Computed values

Q: What does HSE06 give for Ti8Ge4AlSnPb2 (C2/m)?
A: The density of states within about 0.4 eV of the Fermi level is 0.458 states/eV per atom.

Task: estimate the r2SCAN+D3(BJ)-ATM result for the (100) surface of PdGaAl (I4mm) (slab thickness = 5.0 Å).
Answer: density of states within about 0.2 eV of the Fermi level 0.353 states/eV per atom

Q: What does HISS give for the (100) surface of K2TlPO4 (Imm2) (slab thickness = 11.3 Å)?
A: The calculated band gap is 5.1 eV.

In the lab, bulk NbC0.5 (alloy, orthorhombic) shows a band gap of 0 eV (a metal, no gap).
Q: What does HSE06 give for the (010) surface of alpha-Nb2C (Pnma) (slab thickness = 4.6 Å)?
A: The calculated band gap is 0.0 eV.

Q: What does MACE-MPA-0 (machine-learned potential) give for PtPd4Se8 (R-3m)?
A: The bulk modulus is 52 GPa.

Q: What does LDA give for an atomically thin sheet of RuSe2 (C2/m) (2 monolayers)?
A: The electron affinity is 4.3 eV.

Q: What does LDA give for the (101) surface of BaCo2Si2 (I4/mmm) (11.1 Å film)?
A: The density of states within about 0.2 eV of the Fermi level is 0.519 states/eV per atom.

Q: What does HISS give for CoPt2O6 (P-31m)?
A: The density of states within about 0.2 eV of the Fermi level is 0.191 states/eV per atom, the spin polarisation near the Fermi level is -100 % and the largest spin moment on one atom is 2.901 μB.

Q: What does HSE12s give for the (100) surface of GdAlO3 perovskite (slab thickness = 10.6 Å)?
A: The largest spin moment on one atom is 6.960 μB.

Q: What does HSE12 give for Rh6SnPb (Cmmm)?
A: The calculated band gap is 0.0 eV.

Q: What does r2SCAN give for the (100) surface of MgLaRhSi2 (I-4m2) (slab thickness = 4.1 Å)?
A: The mean distance to the nearest neighbour is 2.561 Å, the distance between the film's outermost nuclei is 3.703 Å and the shortest distance between two atoms is 2.372 Å.

Q: What does optB88-vdW give for a neutral Au-on-In antisite defect (Au_In) (site 4 of 4) in Au7AgIn6Sn2 (Pmm2) (simulation box of 32 atoms)?
A: The density of states within about 0.4 eV of the Fermi level is 0.332 states/eV per atom.

Q: What does r2SCAN give for a neutral Zr-on-Co antisite defect (Zr_Co) in ZrNbCo4 (F-43m) (simulation box of 24 atoms)?
A: The density of states within about 0.4 eV of the Fermi level is 1.079 states/eV per atom, the spin polarisation near the Fermi level is 2.35 %, the net spin moment of the cell is 19.47 μB and the largest spin moment on one atom is 1.508 μB.

Task: estimate the PBEsol result for Hf3ZrTi4As4 (Amm2).
Answer: longitudinal speed of sound in a polycrystal 5.272 km/s, transverse speed of sound in a polycrystal 2.877 km/s and elastic Debye temperature 372.1 K

Q: What does HISS give for the (110) surface of Co4PdAl5 (P4/mmm) (slab thickness = 7.9 Å)?
A: The density of states within about 0.2 eV of the Fermi level is 0.304 states/eV per atom.

Q: What does r2SCAN give for ordered Hf0.6Ti0.4C (Immm)?
A: The density of states within about 0.4 eV of the Fermi level is 0.135 states/eV per atom.

Task: estimate the r2SCAN result for a neutral missing Cr atom (V_Cr) in WCr2BiO8 (Cmmm) (simulation box of 24 atoms).
Answer: density of states within about 0.4 eV of the Fermi level 0.224 states/eV per atom, spin polarisation near the Fermi level 71.84 %, net spin moment of the cell 4.11 μB and largest spin moment on one atom 2.373 μB

Task: estimate the PBEsol result for the (110) surface of Mg2ZnS2Se (Cmc21) (slab thickness = 6.0 Å).
Answer: calculated band gap 3.0 eV

Q: What does HSE06 give for ZrWGe (Pnma)?
A: The density of states within about 0.4 eV of the Fermi level is 0.328 states/eV per atom.

Q: What does PET-OMat-S (machine-learned potential) give for a neutral missing Cr atom (V_Cr) in ZnCr2Te4 (Fd-3m) (28-atom cell, μ_i = μ_i(pure element))?
A: The defect formation energy is 1.7 eV.

Q: What does r2SCAN give for Fr3KCl4 (Cmmm) (remark: doubtful)?
A: The hole mass (harmonic mean over directions) is 1.427 m_e.

Q: What does PBEsol give for a neutral missing Ta atom (V_Ta) in TaNb4Ga3 (C2/c) (simulation box of 32 atoms)?
A: The density of states within about 0.4 eV of the Fermi level is 0.699 states/eV per atom.

Q: What does PET-OMAD-S (machine-learned potential) give for AlIn4NAs3Sb (Cm)?
A: The volume is 25 Å³ per atom.

Task: estimate the HSE06 result for InAl2GaAs2Sb2 (Cm).
Answer: volume 27 Å³ per atom